First-principles data

compound  symmetry  theory  result  expt.
Cs4GaCl5  I4  r²SCAN+rVV10  calculated energy band gap 4.23 eV  -
LaRhSb2  P4/nmm  r²SCAN+rVV10  total magnetic moment per atom 0.09 μB per atom  -
Sr2NiO3Cl  P4/nmm, no. 129  r²SCAN+U  CIELAB lightness 43; colour parameter a* -8; color parameter b* 4; C*_ab 9  -
MgGe2VO6  P2_1/c, no. 14  DFT (r2SCAN)  mean V spin moment together with the spin it induces in its surroundings 2.91 μB  -
PdV2Se2S4  C2/m, no. 12  r²SCAN+rVV10  reflectance (λ = 450 nm) 40 %; reflectance (λ = 550 nm) 40 %; reflectance (λ = 633 nm) 42 %; reflectance (λ = 650 nm) 42 %  -
PdTe2  C2/m, no. 12  r²SCAN+rVV10  calculated band gap including spin-orbit coupling 0.00 eV  PdTe2 (C6, P-3m1): band gap = 0 eV (a metal, no gap)
CuInIBr3  P1, no. 1  r²SCAN+rVV10  electron DOS effective mass 0.40 m0; effective density of states at the conduction band edge at room temperature 6.2e+18 per cm³; spacing of the two lowest CBs 2.26 eV; hole mass 3.7 m0; hole DOS effective mass 4.6 m0; hole effective density of states (Nv) at room temperature 2.5e+20 per cm³  -
Cs2Rb2BeSb2  R-3m  r²SCAN+rVV10  energy separation between the two highest valence bands 0.03 eV  -
BaSr3Ir2  C2/m  r²SCAN+rVV10  total magnetic moment per atom 0.01 μB per atom  -
Sr3PbNiO6  R-3c, no. 167  r²SCAN+U  ∂E_g/∂p 9.5 meV/GPa; calculated change in band gap per unit volumetric strain -1.05 eV; calculated direct-gap volume deformation potential a_V -1.29 eV; logarithmic volume derivative of the magnetic moment 0.00; bulk modulus 110 GPa  -
Sn4Te3Se  Cmmm, no. 65  r²SCAN+rVV10  shortest Sn–Se bond length 3.05 Å; shortest Sn–Te bond length 3.12 Å  -
RhPtZnAl  F-43m  DFT (r2SCAN)  total DOS at the Fermi energy calculated with SOC 0.49 per eV per atom; E_coh with spin-orbit coupling 4.71 eV atom⁻¹  -
C14H32B2CoO18  P-1  r²SCAN+rVV10  on-site magnetic moment m_Co 2.60 μB  -
CsKAu2Se2  Amm2, no. 38  r²SCAN+rVV10  effective mass of electrons 0.45 m0  -
MgAl2O4  Imma, no. 74  DFT (r2SCAN)  compression modulus 211 GPa  MgAl2O4 (spinel, Fd-3m): bulk modulus = 197 GPa
Rb3Y2HfS6  C2/m  r²SCAN+rVV10  density of electronic states at ε_F 0.34 per eV per atom  -
MgZrPd  P-62m  DFT (r2SCAN)  compression modulus 109 GPa  -
BaSr7Mo8O24  P2, no. 3  r²SCAN+U  per-atom electron population of the occupied Ba(5p) states 5.9; mean energy of the filled barium 5p states measured from the valence band edge -12.27 eV; per-atom electron population of the occupied Mo(4d) states 3.8; mean energy of the filled molybdenum 4d states measured from the valence band edge -4.31 eV; per-atom electron population of the occupied O(2p) states 5.1; mean energy of the filled oxygen 2p states measured from the valence band edge -4.22 eV  -
NiFeTe  P-3m1, no. 164  hybrid DFT (HSE06)  calculated energy band gap 0.00 eV  -
CaGa7  C2/m  DFT (r2SCAN)  electric field gradient V_zz at Ca 1.53 ×10²¹ V/m²; Ca-site field-gradient asymmetry parameter 0.41; modulus of the calcium nuclear quadrupole coupling e²Qq/h 1.51 MHz; highest Ca NQR frequency 0.318 MHz  -
Rb5NpF9  Cmc2_1, no. 36  r²SCAN+U  shortest Np–F bond length 2.24 Å; shortest Rb–F bond length 2.72 Å  -
BaSrAuN  Cmcm  r²SCAN shifted to the HSE06 gap with spin–orbit coupling  n_a(589 nm) 2.06; refractive index along the b axis at 589 nm 3.30; n_c(589 nm) 2.69  -
Mg4IrCu  I422  DFT (r2SCAN)  shear modulus μ 39.8 GPa; Young's modulus of elasticity 101 GPa; transverse contraction ratio 0.27; volumetric mass density 5.44 g/cm3; bulk modulus 73.1 GPa; universal elastic anisotropy index 0.73  -
Au2SnBi  Pmmn, no. 59  r²SCAN+rVV10  plasma frequency 6.50 eV; root-mean-square Fermi velocity 10.3 ×10⁵ m/s; ρ·λ 12.6 ×10⁻¹⁶ Ω m²; minimum unscreened plasma frequency 6.29 eV; max. plasma freq. 6.81 eV; resistivity–mean free path product along the best axis 11.5 ×10⁻¹⁶ Ω m²  -
BaLaPdS3  Cmcm, no. 63  r²SCAN+rVV10  CIELAB lightness 50; colour parameter a* 3; color parameter b* -6; C*_ab 7  -
Y6RhS4  Cmcm  DFT (r2SCAN)  elastic stiffness C44 36.3 GPa; elastic stiffness C55 42.9 GPa; elastic stiffness C66 65.7 GPa  -
SrLaPd5Ge2  P4/mmm, no. 123  DFT (r2SCAN)  per-atom electron population of the occupied Ge(4s) states 1.3; band center ε_4s − E_F of occupied Ge states -9.22 eV; per-atom electron population of the occupied Ge(4p) states 2.9; band center ε_4p − E_F of occupied Ge states -3.25 eV  -
La2Pd3ZnAs4  P-4m2  DFT (r2SCAN)  modulus of the zinc nuclear quadrupole coupling e²Qq/h 2.78 MHz; highest Zn NQR frequency 0.833 MHz  -
CaNb2O6  C2/m  DFT (r2SCAN)  ∂E_g/∂p 0.8 meV/GPa; calculated change in band gap per unit volumetric strain -0.08 eV; calculated direct-gap volume deformation potential a_V -0.02 eV; bulk modulus 98.8 GPa  -
W2RhIr  Pmm2, no. 25  DFT (r2SCAN)  Im ε_inter at ħω = 0.5 eV 27; Im ε_inter at ħω = 0.75 eV 22; Im ε_inter at ħω = 1 eV 25; Im ε_inter at ħω = 1.25 eV 26; Im ε_inter at ħω = 1.5 eV 28; Im ε_inter at ħω = 2 eV 19  -
La4RhGa12  Im-3m, no. 229  DFT (r2SCAN)  atomic volume 20.6 Å^3/atom  -
NaAg(CO3)2  R-3, no. 148  DFT (r2SCAN)  average net Bader charge per Na atom 0.90 e; average net Bader charge per Ag atom 1.30 e; average net Bader charge per C atom 2.38 e; average net Bader charge per O atom -1.16 e  -